{"formula": "pristine tungsten (110) substrate", "case": "Cl atom (bonded to 3 W of the surface) of the adsorbed product of the step MoO2Cl2 → MoO2Cl* + Cl*, surface coverage 0.88 nm⁻²", "xc": "PBEsol ΔSCF on r2SCAN+rVV10 geometries", "remark": "its lab check passed, but had no case like this; the product may have lower forms", "core-level Cl 2p3/2 binding energy (from the Fermi level, calibrated to one measured line) [eV]": 199.62}
{"formula": "organosilicate glass (SiCOH) with CH3/Si = 2/3 (Si27C18O45H54 model)", "case": "one NH3 molecule, at rest in the deepest energy well of a single cell, centered 2.11 Å from the closest atom of the undisturbed matrix, with a closest H–H contact of 2.22 Å", "xc": "r2SCAN+rVV10", "remark": "the glass is a bond-switching model", "harmonic wavenumber of the guest with the glass held still (highest mode) [cm-1]": 3560, "harmonic wavenumber of the guest with the glass held still (2nd highest mode) [cm-1]": 3550, "harmonic wavenumber of the guest with the glass held still (3rd highest mode) [cm-1]": 3440, "harmonic wavenumber of the guest with the glass held still (4th highest mode) [cm-1]": 1650, "harmonic wavenumber of the guest with the glass held still (5th highest mode) [cm-1]": 1640, "harmonic wavenumber of the guest with the glass held still (6th highest mode) [cm-1]": 1100}
{"formula": "a free-standing (210) film of 19 cation layers cut from rock salt (Fm-3m) MgO", "case": "bare", "xc": "r2SCAN+rVV10", "remark": "not checked against measurements", "mean bond length of O bound to 4 cations (at the surface) [Å]": 2.06, "mean Bader charge of O bound to 4 cations (at the surface) [e]": -1.66, "mean bond length of O bound to 5 cations (at the surface) [Å]": 2.04, "mean Bader charge of O bound to 5 cations (at the surface) [e]": -1.66}
{"formula": "zinc blende AlN with Zn on 16.7% of the cation sites and Si on 16.7% of the cation sites", "case": "stress-free, one quasi-random Al32Zn8Si8N48 cell", "xc": "r2SCAN+rVV10", "effective coordination number of Al": 3.9, "mean bond length of Al [Å]": 1.882, "effective coordination number of Si": 3.9, "mean bond length of Si [Å]": 1.769, "effective coordination number of Zn": 3.9, "mean bond length of Zn [Å]": 2.006}